First-principles data

We ran RS-DDH on a substitutional Se impurity at the O site (next to 2 Si) in K2NiF4-type calcium orthosilicate (2.78% Se-doped) and found that its calculated largest energy gap near the Fermi level is 6.208 eV and its calculated HOMO-LUMO gap is 6.208 eV. When a sheet of Ga6Se5S [Cm, no. 8] (1-layer) is calculated with HSE06+D3(BJ), the calculated electronic band gap is 3.0 eV.